Calculated properties

RuNi2Li3O6 (space group No. 12)
functional: r²SCAN+U
enthalpy of formation: -1.65 eV/atom

MoFeCl6 (space group No. 148)
functional: r²SCAN+U+rVV10
enthalpy of formation: -1.12 eV/atom

SnRhHo (space group No. 189)
functional: PBE
enthalpy of formation: -0.89 eV/atom

CaBe4O5 (space group C2)
functional: r²SCANh
enthalpy of formation: -2.97 eV/atom

Ag2NiCs4O2 (space group No. 131)
functional: PBE
enthalpy of formation: -0.57 eV/atom

GaTl2CsF6 (space group No. 2)
functional: HSE06
enthalpy of formation: -2.46 eV/atom

Cs3I3O7 (space group No. 1)
functional: r²SCAN+rVV10
enthalpy of formation: -1.08 eV/atom

TlBS3 (space group P21/c)
functional: r²SCAN
enthalpy of formation: -0.45 eV/atom

Hg3Ba2O4I2 (space group No. 12)
functional: LDA
enthalpy of formation: -1.41 eV/atom

BaNaBO3 (space group No. 12)
functional: PBE
enthalpy of formation: -2.52 eV/atom

Ca2LaF7 (space group Imm2)
functional: r²SCAN
enthalpy of formation: -4.29 eV/atom

HgCs2F4 (space group No. 139)
functional: r²SCAN+rVV10
enthalpy of formation: -2.46 eV/atom

NaNi2TeO6 (space group P1)
functional: r²SCAN+rVV10
enthalpy of formation: -1.31 eV/atom

Pt4B (space group No. 51)
functional: r²SCAN
enthalpy of formation: -0.17 eV/atom

CuNaRb2Cl6 (space group No. 164)
functional: r²SCAN+rVV10
enthalpy of formation: -1.62 eV/atom

Ir3Ge7 (space group No. 229)
functional: r²SCAN
enthalpy of formation: -0.23 eV/atom